First-principles data

Calculations on Y₄NiPd (C2/c) with DFT-r2SCAN yield a 4d orbital population per Y atom (occupied states) of 2.0, an E_F-referenced center of mass of the occupied Y 4d partial DOS of -1.60 eV, a 3d orbital population per Ni atom (occupied states) of 8.8, an E_F-referenced center of mass of the occupied Ni 3d partial DOS of -2.14 eV, a 4d orbital population per Pd atom (occupied states) of 9.3 and an E_F-referenced center of mass of the occupied Pd 4d partial DOS of -3.63 eV.

Calculations on Cd₂SnS₄ (I-4) with r2SCAN+rVV10 yield a 4d orbital population per Cd atom (occupied states) of 10, a centroid of the occupied Cd 4d PDOS (E_VBM = 0) of -7.55 eV, a 5s orbital population per Sn atom (occupied states) of 1.2, a centroid of the occupied Sn 5s PDOS (E_VBM = 0) of -8.19 eV, a 5p orbital population per Sn atom (occupied states) of 2.0 and a 3p orbital population per S atom (occupied states) of 4.9.

With DFT-r2SCAN, we obtain for Fe₂ZrGe (Fm-3m) a 4p orbital population per Ge atom (occupied states) of 3.2 and an E_F-referenced center of mass of the occupied Ge 4p partial DOS of -3.87 eV.

With DFT-r2SCAN, we obtain for BaZnIn₂Al (I-4m2) a 5p orbital population per Ba atom (occupied states) of 6.0, an E_F-referenced center of mass of the occupied Ba 5p partial DOS of -13.73 eV, a 3d orbital population per Zn atom (occupied states) of 10, an E_F-referenced center of mass of the occupied Zn 3d partial DOS of -7.37 eV, a 5s orbital population per In atom (occupied states) of 1.2 and an E_F-referenced center of mass of the occupied In 5s partial DOS of -5.82 eV.